First-principles data

With HSE, we obtain for magnesium zirconium nitride (MgZr<sub>3</sub>N) (space group Pmmm, orthorhombic) ((100) biaxial strain, ε = -3.6%) a density of states within about 0.2 eV of the Fermi level of 0.353 states/eV per atom, an energy relative to the unstrained cell of 42.05 meV/atom and a mean in-plane stress, positive in tension of -10.56 GPa.
With GGA-PBEsol, we obtain for magnesium fluoride (MgF<sub>2</sub>) (space group Fd-3m, cubic) a lowest optical phonon at the zone centre (negative if imaginary) of 34.18 cm⁻¹, a mean electronic relative permittivity of 1.422, a long-wavelength refractive index (mean over directions) of 1.192 and a birefringence (extraordinary less ordinary index) of 0.000. Experiment gives MgF2 (P42/mnm) a refractive index of 1.39 (at 500 nm, wavelength approximate) and a size of the birefringence of 0.012 (single crystal, at 589.3 nm). Experiment gives MgF2 (rutile, P42/mnm) an electronic permittivity of 1.9.
With HISS, we obtain for intermetallic Nb<sub>3</sub>CoIr<sub>2</sub>Al<sub>6</sub> (space group Cmmm, orthorhombic) a calculated band gap of 0.00 eV.
Calculations on LaHTeS (space group Pm, monoclinic) with GGA-PBEsol yield a hole mass (harmonic mean over directions) of 0.601 m_e, a shear modulus (Hill average) of 14.61 GPa, a Young's modulus (Hill average) of 38.10 GPa, a highest zone-centre vibration of the computed cell of 2475 cm⁻¹, a Poisson's ratio (Hill average) of 0.304 and a longitudinal speed of sound in a polycrystal of 3.232 km/s.
With PBEsol+DMFT, we obtain for intermetallic MgTiIrGa (space group F-43m, cubic) (cell parameters taken from MgTiIrAl) a largest lasting moment of a d shell in the paramagnet of 0.059 μB and a largest instantaneous moment of a d shell of 1.629 μB.
With r²SCAN, we obtain for barium magnesium germanide (BaMg<sub>2</sub>Ge<sub>2</sub>) (space group I4/mmm, tetragonal) (cell parameters taken from BaMg<sub>2</sub>Au<sub>2</sub>) a mean distance to the nearest neighbour of 2.931 Å and a mean distance from the Ge site to its 5 nearest neighbours of 2.830 Å.
Calculations on Cs<sub>3</sub>TaS<sub>2</sub>Se<sub>2</sub> (space group Fmm2, orthorhombic) with GGA-PBEsol yield a lowest optical phonon at the zone centre (negative if imaginary) of 34.74 cm⁻¹.
With HSE, we obtain for intermetallic Nb<sub>2</sub>Cr<sub>3</sub>Mo (space group R-3m, rhombohedral) (biaxially strained by +1% in the (0001) plane, cell otherwise fixed) a lowest optical phonon at the zone centre (negative if imaginary) of 159.1 cm⁻¹.